Calculated properties

HfTa3C4 (Cmmm) | r²SCAN | spectral bandwidth of optical hyperbolicity: 0.00 eV | CIE 1976 a,b chroma: 25 | L*: 72 | color coordinate a*: 10 | b* component in CIE L*a*b* color space: 23.2 | smallest principal plasma frequency ħω_p: 6.56 eV
Cd11Na3 (Immm, no. 71) | r2SCAN+rVV10 | spectral bandwidth of optical hyperbolicity: 0.00 eV | CIE 1976 a,b chroma: 2 | L*: 90 | color coordinate a*: 0.00 | b* component in CIE L*a*b* color space: 2 | smallest principal plasma frequency ħω_p: 4.67 eV
LaMg2Ni9 (R-3m, no. 166) | r²SCAN | spectral bandwidth of optical hyperbolicity: 0.00 eV | CIE 1976 a,b chroma: 4 | L*: 83.2 | color coordinate a*: -1 | b* component in CIE L*a*b* color space: 3 | smallest principal plasma frequency ħω_p: 2.75 eV
Ni5Ta (Cmmm, no. 65) | r²SCAN | spectral bandwidth of optical hyperbolicity: 0.00 eV | CIE 1976 a,b chroma: 3 | L*: 81 | color coordinate a*: 2 | b* component in CIE L*a*b* color space: -3 | smallest principal plasma frequency ħω_p: 2.98 eV
BiSb2Te3 (P-3m1, no. 164) | r2SCAN+rVV10 | spectral bandwidth of optical hyperbolicity: 0.00 eV | CIE 1976 a,b chroma: 2 | L*: 88 | color coordinate a*: 0.00 | b* component in CIE L*a*b* color space: -2 | solar absorptance of a flat surface: 34 %
YPb2 (Cmcm) | r²SCAN | spectral bandwidth of optical hyperbolicity: 0.00 eV | CIE 1976 a,b chroma: 2 | L*: 81 | color coordinate a*: 1 | b* component in CIE L*a*b* color space: 2 | smallest principal plasma frequency ħω_p: 4.40 eV
TiW3 (Fm-3m) | r²SCAN | spectral bandwidth of optical hyperbolicity: 0.00 eV | CIE 1976 a,b chroma: 3 | L*: 78.4 | color coordinate a*: -1 | b* component in CIE L*a*b* color space: 2 | smallest principal plasma frequency ħω_p: 7.42 eV
Au3TiTe4 (P-43m) | r²SCAN | spectral bandwidth of optical hyperbolicity: 0.00 eV | CIE 1976 a,b chroma: 16.9 | L*: 68 | color coordinate a*: 6 | b* component in CIE L*a*b* color space: 16 | smallest principal plasma frequency ħω_p: 2.56 eV